Simulation summary

(V_O + 2F) defect near the interface of orthorhombic Hf0.5Zr0.5O2(100) on an amorphous SiO2 layer, 5.7 Å into the amorphous SiO2 from interface 1 | HISS (remark: one site in one model; shallow levels aren't counted) | stable charge across the gap of orthorhombic Hf0.5Zr0.5O2: 0.00 e